Computed values

At the HSE06+D3 level, C2H6Cl5SeTa [Cmc2_1] (0.5 GPa) shows a d_max from H to its first coordination shell of 1.087 angstrom and a change in cell volume of -5.474 %. At the DFT (PBEsol) level, scheelite-type KTcO4 ((001) plane strained biaxially by +0.8%) shows an electron band mass of 2.58 m_0. At the hybrid DFT (HSE06) level, LaCu2O4 [I4_1/a] shows a largest on-site spin moment of 0.459 μB. According to DFT (LDA), monoclinic ferrocene (C10H10Fe) (3 GPa) has a calculated band gap of 2.54 eV.